Simulation summary

ωB97M-V//ωB97X-D3(BJ) predicts that dissociative electron attachment to gas-phase MoHCl3 yielding MoCl3⁻ + H (remark: not checked against measurements) has an E_th (thermochemical, 0 K) of -0.16 eV. r2SCAN+rVV10 gives lone lithium atom on a free-standing one-layer 1T-PtSe2 membrane with one missing Se atom in the top face (where it lands from above, in a periodic sheet of 47 atoms) a highest occupied eigenvalue aligned to the electrostatic vacuum potential on the atom's side of -4.96 eV and an energy of the lowest unoccupied state referenced to the atom-side vacuum level of -4.51 eV. RPBE//r2SCAN+rVV10 gives the reaction In* + SiF4(g) → [1 Si in In's place, with 1 F adsorbed]* + InF3(g) at a top In atom (originally bonded to 5 O) on clean In2O3(111), bixbyite (D5_3) structure (1.78 nm² cell) (remark: not checked against measurements) a reaction energy for the conversion step of 2.16 eV. TASK gives a Si dangling bond (backed by three O) near the interface of SiO2 on Si0.75Ge0.25(001) strained to Si (3.6 Å into the amorphous SiO2 from interface 2) (remark: one site in one model; one charge is only metastable; the same calculation in HSE06 missed its lab check) a defect transition level (+1/0) above E_V of Si0.75Ge0.25 of -0.55 eV and a defect transition level (0/-1) above E_V of Si0.75Ge0.25 of 1.55 eV. ωB97M-V//PBE0-D3(BJ) gives the gas-phase reaction GeMe3(iBu) → GeHMe3 + Me2C=CH2 (remark: not checked against measurements) a ΔH‡_298K for a single step of 355.8 kJ mol⁻¹, a Gibbs free energy of activation at 298 K and 1 bar (one step) of 358 kJ mol⁻¹, a Gibbs free energy of activation at 500 K and 1 bar (one step) of 360 kJ mol⁻¹ and a Gibbs free energy of activation at 700 K and 1 bar (one step) of 360 kJ mol⁻¹. r2SCAN ΔSCF predicts that an In atom (with a share of the trapped electrons; neighbours O at 2.10, 2.25, 2.33 and 2.40 Å; nearest metal In at 2.82 Å; 2.94 Å from the defect) at interstitial H (charge -1; as a hydroxyl; nearest metals In at 2.6 Å, In at 2.7 Å, In at 2.9 Å, In at 2.9 Å and Ga at 3.2 Å) in amorphous InGaZnO_x (In/Ga/Zn molar ratio 3/2/1) (remark: not checked against measurements; a learned potential made the glass; it may ionize in a larger cell; metals trap two of the electrons, and in HSE06 such forms are almost never as stable as charge +1; without the cell's charged background, about 0.2 eV higher per unit of positive charge) has an In 3d binding energy relative to the average for indium in the defect-free film of -0.18 eV. LC-ωPBE-D3(BJ)/SMD//B3LYP-D4 with no outer waters predicts that the aqueous conversion of [As(C6H4O2)(OH)4]⁻ (octahedral, singlet, ligand bound by 2 phenolic O) to [AsO2(C6H4O2)]⁻ (tetrahedral, singlet, ligand bound by 2 phenolic O) (balanced by liquid water; ligand, in any protonation state: catecholate) (remark: not checked against measurements) has a ΔG° at 25 °C of 9.5 kJ mol⁻¹. r2SCAN + a Boltzmann size-effect model predicts that Cu3Au-type ZrIr3 ((111) top surface, current along [10-1], single crystal with fully diffuse surfaces) (remark: not checked against measurements; its bulk resistivity comes from a calculation that missed its lab check) has a 295 K resistivity of a 5 nm-thick film of 17.7 μΩ·cm, a 295 K resistivity of a 10 nm-thick film of 13.6 μΩ·cm and a 295 K resistivity of a 20 nm-thick film of 11.4 μΩ·cm. r2SCAN+rVV10 predicts that a polar o-phase (Pca21) HfO2 (001) film with 2 layers of metal ions and vacuum on both sides (polar axis c, with 2 H2O taken up on each face and 1 × (H⁺ taken off on the positive face and H⁺ added on the negative face) per 26 Å² cell) (remark: not checked against measurements; sensitive to the arrangement of H; the k-mesh can miss a band edge) has an ionization energy I at the face with positive polarization charge of 5.97 eV, a VBM depth below the vacuum level of the negative polar face of 6.11 eV, an electron affinity of the positive polar surface of 0.93 eV, an electron affinity χ of the negatively poled surface of 1.08 eV and a calculated E_gap (counting any surface states) of 5.0 eV. a collision-limit estimate on r2SCAN-D4//PBE0-D3(BJ) predicts that the gas-phase reaction V(NiPr2)4 → V(NiPr2)3 + NiPr2 (remark: not checked against measurements) has an upper bound on log10(k∞/s⁻¹) at 200 °C of -0.9, an upper bound on log10(k∞/s⁻¹) at 300 °C of 3.0 and an upper bound on log10(k∞/s⁻¹) at 400 °C of 5.7. scalar-relativistic Hartree-Fock predicts that the Ca + Ru system (two neutral atoms in free space) (lowest electronic state found, relative to the separate atoms) (remark: not checked against measurements) has an E_int at R = 2 Å of 2.970 eV. r2SCAN ΔSCF on r2SCAN+rVV10 geometries gives a C atom (in C10H14IrO4; bonded to O and 2 C; one of 4 alike) of the adsorbed product of the step N-H* + Ir(acac)3 → N-Ir(acac)2* + Hacac on β-Si3N4(0001) with 6.0 NH2 and 6.0 NH per nm² (coverage 0.67 per nm²) (remark: not checked against measurements; the product may have lower forms) an initial-state part of the C 1s shift (relative to C bonded to O and 2 C in gaseous Ir(acac)3) of 0.07 eV. B2GP-PLYP-D3(BJ)//ωB97X-D3(BJ) gives the gas-phase dissociative ionization e⁻ + CH3Cl → CH3⁺ + Cl + 2 e⁻ (remark: this method's mean absolute error is over its lab check's limit) an E_th (thermochemical, 0 K) of 13.21 eV. r2SCAN+rVV10 predicts that the reaction H* + H* → H2(g) (recombinative desorption) at facing atoms of two dimer rows (Si-H and Si-H) on (001)-(2×1) surface of Si, clean away from the reaction site (2.36 nm² cell) (remark: a bare dimer is flat rather than buckled in some state; a state with two lone dangling bonds may have a lower, spin-polarized form) has a change in the reaction energy on including ZPE, with the products fully separated of -0.16 eV. CCSD(T)//ωB97X-D3(BJ) predicts that the gas-phase dissociative electron attachment e⁻ + GaCl(PH3) → GaCl⁻ + PH3 (remark: not checked against measurements) has an E_th (thermochemical, 0 K) of -0.08 eV. r2SCAN+rVV10//rev-vdW-DF2 gives *IrF6 + *Si → *IrF5 + *SiF on Ir(211) (remark: the same calculation in rev-vdW-DF2 missed its lab check) an E_act vs. separately adsorbed reactants of 0.30 eV.